First-principles data

Si9C6N4 in Cm; GGA-PBE; net magnetization: 0.00 μB per atom